- half-Heusler TiIrAs (F-43m): GGA-PBEsol (remark: doubtful) average high-frequency dielectric constant 19.09, static refractive index n(0) averaged over directions 4.369
- monoclinic Cu2 Mg1 Se1 Si1 Te3 (Cm): GGA-PBEsol (remark: doubtful) average high-frequency dielectric constant 10.70, static refractive index n(0) averaged over directions 3.271
- trigonal La1 Li2 Na1 P2 (P-3m1): GGA-PBEsol (remark: doubtful) average high-frequency dielectric constant 10.91, κ_l,avg (300 K) 3.125 W m⁻¹ K⁻¹, κ_lat ⊥ c at 300 K 3.737 W m⁻¹ K⁻¹, lattice thermal conductivity κ_L along c at 300 K 1.900 W m⁻¹ K⁻¹, lattice thermal conductivity (κ_xx + κ_yy + κ_zz)/3 at 300 K with one isotope per element 3.142 W m⁻¹ K⁻¹, static refractive index n(0) averaged over directions 3.303
- orthorhombic ZnTa2O6 (zinc tantalate) (Imm2): N12 average high-frequency dielectric constant 5.479, static refractive index n(0) averaged over directions 2.341
- trigonal Cd3 S4 Se2 Zn3 (P3m1): GGA-PBEsol (remark: doubtful) average high-frequency dielectric constant 6.594, static refractive index n(0) averaged over directions 2.568
- Cs4SiGeS6 (Cm): r²SCAN+D3(BJ)-ATM average high-frequency dielectric constant 3.338, static refractive index n(0) averaged over directions 1.827
- tetragonal Cl5 Cs2 I1 Th1 (I4mm): AK13 average high-frequency dielectric constant 2.466, static refractive index n(0) averaged over directions 1.571, linear birefringence (e-ray index minus o-ray index) 0.028
- Cs5CuAs2 (R-3m): GGA-PBEsol (remark: doubtful) average high-frequency dielectric constant 7.881, static refractive index n(0) averaged over directions 2.807
- monoclinic B1 Br1 Mg2 N2 (C2/c), pressure: 2 GPa: DFT-LDA average high-frequency dielectric constant 3.800, static refractive index n(0) averaged over directions 1.949
- trigonal Ag1 Cs1 F6 Hf1 (P312): EV93 average high-frequency dielectric constant 2.029, static refractive index n(0) averaged over directions 1.425, linear birefringence (e-ray index minus o-ray index) -0.045
- trigonal Mg1 Te6 Zn5 (P3m1), (10-10)-plane biaxial strain: +1.6%, cell clamped out of plane: GGA-PBEsol (remark: doubtful) average high-frequency dielectric constant 8.450, static refractive index n(0) averaged over directions 2.907
- rhombohedral F6 La1 Rh1 (R-3): N12 average high-frequency dielectric constant 2.687, static refractive index n(0) averaged over directions 1.639
- tetragonal ordered Sr0.5Ca0.5B2C2 (I422): GGA-PBEsol (remark: doubtful) average high-frequency dielectric constant 14.53, κ_l,avg (300 K) 19.35 W m⁻¹ K⁻¹, κ_lat ⊥ c at 300 K 24.93 W m⁻¹ K⁻¹, lattice thermal conductivity (κ_xx + κ_yy + κ_zz)/3 at 300 K with one isotope per element 21.38 W m⁻¹ K⁻¹, static refractive index n(0) averaged over directions 3.812
- tetragonal As1 Br5 Cs2 (I4mm): BLYP average high-frequency dielectric constant 2.945, static refractive index n(0) averaged over directions 1.716, linear birefringence (e-ray index minus o-ray index) -0.156
- CaTlSbCl6 (P312): r²SCAN average high-frequency dielectric constant 3.316, static refractive index n(0) averaged over directions 1.821, linear birefringence (e-ray index minus o-ray index) -0.047
- triclinic Bi4 O7 (P-1), (001)-plane biaxial strain: +2%, cell clamped out of plane: GGA-PBEsol (remark: doubtful) average high-frequency dielectric constant 7.120, static refractive index n(0) averaged over directions 2.668
- monoclinic In2Si2O7 (indium disilicate) (P2_1/c): r²SCAN+D3(BJ) average high-frequency dielectric constant 3.248, static refractive index n(0) averaged over directions 1.802
- fluorite zirconia: r²SCAN average high-frequency dielectric constant 5.320, static refractive index n(0) averaged over directions 2.307, linear birefringence (e-ray index minus o-ray index) 0.000 [observed: electronic permittivity = 4.8 (cubic), refractive index = 2.15 (cubic, gemstone cubic zirconia); ZrO2 (phase not stated): size of the birefringence = 0.07]
- triclinic Al1 Cd1 Ga1 Se3 Te1 (P1): r²SCAN average high-frequency dielectric constant 6.420, static refractive index n(0) averaged over directions 2.534
- tetragonal Au1 Ga1 Mg2 Se4 (I-42m): r²SCAN+D3(BJ) average high-frequency dielectric constant 6.483, static refractive index n(0) averaged over directions 2.546
- tetragonal Ge1 Mg1 O4 Rb2 (I-4): GGA-PBEsol average high-frequency dielectric constant 2.969, static refractive index n(0) averaged over directions 1.723, linear birefringence (e-ray index minus o-ray index) -0.015
- monoclinic ordered CaAl0.5Ga1.5Te4 (Pm): GGA-PBEsol (remark: doubtful) average high-frequency dielectric constant 10.64, static refractive index n(0) averaged over directions 3.261
- monoclinic Au3 Fr1 S2 (C2/m): GGA-PBEsol average high-frequency dielectric constant 5.934, static refractive index n(0) averaged over directions 2.436
- rhombohedral Br6 Mg1 Sn1 (R-3), (0001) plane strained biaxially by +3%: EV93 average high-frequency dielectric constant 4.327, static refractive index n(0) averaged over directions 2.080